DFT results

When the gas-phase dissociation HfCpF → HfF + Cp is calculated with PBE0-D3(BJ)//ωB97X-D3(BJ) (remark: not checked against measurements), the bond dissociation energy at 0 K is 4.34 eV.

We ran ωB97M-V//ωB97X-D3(BJ) on the gas-phase dissociation Co(CO)3(NO) → Co(CO)2(NO) + CO (remark: not checked against measurements; spin-contaminated) and found that its bond dissociation energy at 0 K is 1.20 eV.

We ran CCSD(T)//ωB97X-D3(BJ) on the gas-phase dissociation GaCl3(C2H4) → GaCl3 + C2H4 (remark: not checked against measurements) and found that its bond dissociation energy at 0 K is 0.43 eV.

When the gas-phase dissociation Te(iPr) → Te + iPr is calculated with r²SCAN-D4//ωB97X-D3(BJ) (remark: not checked against measurements; a structure keeps a stray imaginary mode), the bond dissociation energy at 0 K is 1.91 eV.